Calculated properties

According to r²SCAN+rVV10//rev-vdW-DF2, CO₂* → CO* + O* on Ru(0001) precovered with 9.8 O/nm² (A = 1.02 nm²) (remark: the same calculation in rev-vdW-DF2 missed its lab check on clean surfaces' barriers; it binds differently on the clean surface) has an energy of the transition state less that on the clean surface, both relative to the gas of 0.86 eV.